First-principles data

With r2SCAN+D4, we obtain for orthorhombic SiAsH₅ (space group Cmc2₁, orthorhombic) a formation energy of 0.0 eV per atom.
With HSE06, we obtain for Cu2ThSe3 (space group Cmcm) a formation energy of -1.1 eV per atom.
With r2SCAN, we obtain for hexagonal K₂Ti(TeO₃)₃ (space group P6₃/m, hexagonal) a formation energy of -1.7 eV per atom.
Calculations on orthorhombic KFePO₄ (space group Pmn2₁, orthorhombic) with r2SCAN+U+rVV10 yield a formation energy of -2.2 eV per atom.
Calculations on monoclinic CoRuAs₄ (space group C2/m, monoclinic) with r2SCAN yield a formation energy of -0.3 eV per atom.
Calculations on KPt4Ge2 (space group R-3m) (no spin) with r2SCAN yield a formation energy of -0.4 eV per atom.
With r2SCAN, we obtain for tetragonal ErZnAsO (space group P4/nmm, tetragonal) a formation energy of -2.1 eV per atom.
With PBE, we obtain for cubic MnCo₃N (space group Pm3̄m, cubic) a formation energy of 0.0 eV per atom.
Calculations on triclinic Li₂V₃O₇ (space group P1, triclinic) with r2SCAN+U yield a formation energy of -2.4 eV per atom.
With r2SCAN, we obtain for monoclinic NpGeSi (space group Cc, monoclinic) a formation energy of -0.5 eV per atom.
Calculations on tetragonal TiBrClF (space group P4₂mc, tetragonal) with r2SCAN+rVV10 yield a formation energy of -2.4 eV per atom.
Calculations on orthorhombic Y₃O₄Br (space group Cmcm, orthorhombic) with HSE06 yield a formation energy of -3.5 eV per atom.
Calculations on Os2B3 (space group P63/mmc) with r2SCAN yield a formation energy of -0.3 eV per atom.
With r2SCAN+U, we obtain for trigonal Li₂NiFe₃F₁₂ (space group P321, trigonal) a formation energy of -2.7 eV per atom.
With r2SCAN, we obtain for cubic Zr₃Mn₃C (space group Fd3̄m, cubic) a formation energy of -0.4 eV per atom.
Calculations on Ba3Hf2SnO9 (space group P-3m1) with r2SCANh yield a formation energy of -3.3 eV per atom.
With r2SCAN, we obtain for tetragonal AlRuO₄ (space group I4₁md, tetragonal) a formation energy of -2.0 eV per atom.
Calculations on KOsF6 (space group R-3) with PBE yield a formation energy of -2.2 eV per atom.
With r2SCANh, we obtain for monoclinic BaTi(AsO₄)₂ (space group C2/m, monoclinic) a formation energy of -2.3 eV per atom.
Calculations on Mg4Ni2GeO8 (space group I4/mmm) with HSE06 yield a formation energy of -2.3 eV per atom.
Calculations on orthorhombic CrF₃ (space group Imma, orthorhombic) with r2SCAN+U yield a formation energy of -3.0 eV per atom. Measurements on CrF3 (R-3c) find a formation enthalpy of -2.876 eV/atom (298 K).
With PBE, we obtain for orthorhombic LaGd₂O₃Cl₃ (space group Pmmn, orthorhombic) a formation energy of -3.1 eV per atom.
Calculations on orthorhombic Ag₅SbTe₄ (space group Cmc2₁, orthorhombic) with PBE yield a formation energy of -0.1 eV per atom.
Calculations on cubic Rb₃Bi with r2SCAN+rVV10 yield a formation energy of -0.5 eV per atom.
With PBE, we obtain for tetragonal La₂Pt₂Pb (space group P4/mbm, tetragonal) a formation energy of -1.0 eV per atom.
With r2SCAN+U, we obtain for orthorhombic Mo₃O(P₂O₇)₂ (space group Pmmn, orthorhombic) a formation energy of -2.2 eV per atom.
With PBE, we obtain for hexagonal LiCaBi (space group P6̄2m, hexagonal) a formation energy of -0.8 eV per atom.
Calculations on monoclinic Li₄In (space group C2/m, monoclinic) with r2SCAN yield a formation energy of -0.2 eV per atom.
With r2SCAN, we obtain for orthorhombic BaGa₂O₄ (space group Cccm, orthorhombic) a formation energy of -2.3 eV per atom.
With r2SCAN, we obtain for LuUSe4 (space group Imm2) a formation energy of -1.6 eV per atom.
With PBE, we obtain for rhombohedral KErTe₂ (space group R3̄m, rhombohedral) a formation energy of -1.4 eV per atom.
With PBE, we obtain for L21 NdAu₂In (non-spin-polarized) a formation energy of -0.7 eV per atom.